With r2SCAN meta-GGA, we obtain for YKP2O7 [P2_1/c] an rms vibrational amplitude of K in the a direction at 298 K of 0.170 angstrom, an rms displacement of K along the b axis at 298 K of 0.210 angstrom, an rms thermal displacement of K atoms parallel to c at 298 K of 0.159 angstrom, an rms vibrational amplitude of Y in the a direction at 298 K of 0.092 angstrom, an rms displacement of Y along the b axis at 298 K of 0.078 angstrom and an rms thermal displacement of Y atoms parallel to c at 298 K of 0.094 angstrom. With r2SCAN+rVV10, we obtain for Sn2S3O12 [R-3] an rms thermal displacement of Sn atoms parallel to c at 298 K of 0.106 angstrom, a root mean square atomic displacement (Sn, ⊥ c, 298 K) of 0.092 angstrom, an rms thermal displacement of S atoms parallel to c at 298 K of 0.104 angstrom, a root mean square atomic displacement (S, ⊥ c, 298 K) of 0.087 angstrom, an rms thermal displacement of O atoms parallel to c at 298 K of 0.134 angstrom and a root mean square atomic displacement (O, ⊥ c, 298 K) of 0.116 angstrom. With r2SCAN meta-GGA, we obtain for GaKPH [P3m1] an rms thermal displacement of H atoms parallel to c at 298 K of 0.144 angstrom and a root mean square atomic displacement (H, ⊥ c, 298 K) of 0.193 angstrom. With r2SCAN meta-GGA, we obtain for ZnCrTiS4 [Imma] an rms vibrational amplitude of Ti in the a direction at 298 K of 0.088 angstrom, an rms displacement of Ti along the b axis at 298 K of 0.090 angstrom, an rms thermal displacement of Ti atoms parallel to c at 298 K of 0.090 angstrom, an rms vibrational amplitude of S in the a direction at 298 K of 0.084 angstrom, an rms displacement of S along the b axis at 298 K of 0.084 angstrom and an rms thermal displacement of S atoms parallel to c at 298 K of 0.086 angstrom. With r2SCAN meta-GGA, we obtain for Al2Ca3P4 [C2/c] an rms vibrational amplitude of P in the a direction at 298 K of 0.084 angstrom, an rms displacement of P along the b axis at 298 K of 0.079 angstrom and an rms thermal displacement of P atoms parallel to c at 298 K of 0.097 angstrom. With r2SCAN+rVV10, we obtain for Mg4Se3S [Pmn21] an rms vibrational amplitude of S in the a direction at 298 K of 0.109 angstrom, an rms displacement of S along the b axis at 298 K of 0.111 angstrom and an rms thermal displacement of S atoms parallel to c at 298 K of 0.114 angstrom. Calculations on MgRuSbO6 [P42nm] with r2SCAN meta-GGA yield an rms thermal displacement of Mg atoms parallel to c at 298 K of 0.060 angstrom, a root mean square atomic displacement (Mg, ⊥ c, 298 K) of 0.072 angstrom, an rms thermal displacement of Ru atoms parallel to c at 298 K of 0.046 angstrom, a root mean square atomic displacement (Ru, ⊥ c, 298 K) of 0.052 angstrom, an rms thermal displacement of Sb atoms parallel to c at 298 K of 0.048 angstrom and a root mean square atomic displacement (Sb, ⊥ c, 298 K) of 0.054 angstrom. With r2SCAN+rVV10, we obtain for SrTlPS4 [Pnma] an rms vibrational amplitude of P in the a direction at 298 K of 0.125 angstrom, an rms displacement of P along the b axis at 298 K of 0.108 angstrom, an rms thermal displacement of P atoms parallel to c at 298 K of 0.120 angstrom, an rms vibrational amplitude of S in the a direction at 298 K of 0.146 angstrom, an rms displacement of S along the b axis at 298 K of 0.140 angstrom and an rms thermal displacement of S atoms parallel to c at 298 K of 0.138 angstrom. With r2SCAN+U, we obtain for MoSrO3 [P2_1/m] an rms vibrational amplitude of O in the a direction at 298 K of 0.090 angstrom, an rms displacement of O along the b axis at 298 K of 0.088 angstrom and an rms thermal displacement of O atoms parallel to c at 298 K of 0.086 angstrom. Calculations on In3AuO6 [P-1] with r2SCAN meta-GGA yield an rms vibrational amplitude of Au in the a direction at 298 K of 0.066 angstrom, an rms displacement of Au along the b axis at 298 K of 0.056 angstrom, an rms thermal displacement of Au atoms parallel to c at 298 K of 0.059 angstrom, an rms vibrational amplitude of In in the a direction at 298 K of 0.064 angstrom, an rms displacement of In along the b axis at 298 K of 0.068 angstrom and an rms thermal displacement of In atoms parallel to c at 298 K of 0.073 angstrom. With r2SCAN meta-GGA, we obtain for SnZnGe2O6 [C2/c] an rms vibrational amplitude of Zn in the a direction at 298 K of 0.117 angstrom, an rms displacement of Zn along the b axis at 298 K of 0.155 angstrom, an rms thermal displacement of Zn atoms parallel to c at 298 K of 0.083 angstrom, an rms vibrational amplitude of Sn in the a direction at 298 K of 0.119 angstrom, an rms displacement of Sn along the b axis at 298 K of 0.101 angstrom and an rms thermal displacement of Sn atoms parallel to c at 298 K of 0.102 angstrom. With r2SCAN+rVV10, we obtain for ZnBaOTe [P6_3mc] an rms thermal displacement of Te atoms parallel to c at 298 K of 0.114 angstrom and a root mean square atomic displacement (Te, ⊥ c, 298 K) of 0.109 angstrom.